Computed values

compound & symmetry & system & theory & remark & result & expt. \\
\hline
orthorhombic TeO2 & No. 43 & H in an interstitial position & r2SCAN with HSE06 band edges & - & no-phonon line energy for hole trapping by the defect in charge state -1 2.68 eV; relaxation energy for hole capture in charge state -1 1.02 eV; average phonon energy for hole capture in charge state -1 44 meV; classical hole capture barrier (q = -1) 0.68 eV; emission peak energy for radiative hole capture in charge state -1 1.66 eV; emission FWHM at 300 K for hole capture in charge state -1 0.60 eV & - \\
hexagonal Cs2Ni3S4 & No. 194 & H in an interstitial position & r2SCAN+rVV10 with HSE06 band edges & - & transition level ε(0/1-) measured from the VBM 2.02 eV; transition level ε(0/1-) measured down from the CBM 0.36 eV & - \\
hexagonal AlN & No. 186 & interstitial Ni (Ni(i)) diffusion, wurtzite, q=0 & r2SCAN & - & migration barrier in the (0 0 1) plane 0.94 eV; upper limit of the migration energy for three-dimensional diffusion 2.10 eV & - \\
triclinic Lu4Zr3O12 & No. 1 & Nb on the Zr site, on the 1a site, fractional coordinates 0.39, 0.69, 0.86 & DD-RSH-CAM & - & transition level ε(1+/0) measured from the VBM 4.56 eV; transition level ε(1+/0) measured down from the CBM 2.67 eV; transition level ε(0/1-) measured from the VBM 5.68 eV; transition level ε(0/1-) measured down from the CBM 1.55 eV; transition level ε(1-/3-) measured from the VBM 6.33 eV; transition level ε(1-/3-) measured down from the CBM 0.91 eV & - \\
cubic BaTiO3 (100) surface & - & terminated by a half layer of TiO2, with BaO beneath, from the bulk band edges & HSE06 & - & electron affinity 3.54 eV & BaTiO3 (P4mm): electron affinity 3.82 eV \\
MgGa2SnAs4 & I-42m & (101) surface, ending in Sn over As, from the bulk band edges & r2SCAN+rVV10 & - & ionization potential 5.13 eV & - \\
monoclinic InGaZnO4 & No. 10 & defect pair of Li on the Zn site and Li on the Zn site, ordered arrangement of the alloy atoms & HSE06 & - & Eb (positive = bound) for EF = Ev + Eg/2 -0.40 eV; Eb (positive = bound) for n-type limit, EF = Ec -0.40 eV & - \\
tetragonal Ag2BeGeS4 & No. 82 & Er on the Ag site, growth environment most conducive to this defect, lattice site 2c (0, 0.5, 0.25) & r2SCAN with HSE06 band edges & further charges may be stable & E_f(q = +2, EF = E_VBM) -0.30 eV; E_f(q = +1, EF = E_VBM) 1.36 eV; E_f(q = 0, EF = E_VBM) 2.87 eV & - \\
cubic double perovskite Ba2ZnWO6 (110) surface & - & terminated by 2 O, with Ba2ZnWO2 beneath, from the bulk band edges & r2SCAN & - & ionization potential 6.32 eV & - \\
geikielite (MgTiO3) & R-3 & Mg on Ti's site, in the growth that favours it most & r2SCAN with HSE06 band edges & - & E_f(q = +1, EF = E_VBM) 2.97 eV; E_f(q = -1, EF = E_VBM) 4.66 eV; E_f(q = -2, EF = E_VBM) 6.51 eV & - \\
Al3.5B0.5C3 & R-3m & random alloy & r2SCAN & - & formation energy -0.11 eV per atom & - \\
CaBiO(PO4) & P-1 & (001) surface, ending in O over Bi & r2SCAN & - & surface energy per unit area 0.92 J m⁻² & - \\